Formula	Space group	System	Functional	Calculated energy band gap [eV]
Eu2Li2Te2HF	P-4m2	1 + 1 superlattice	HSE06	1.86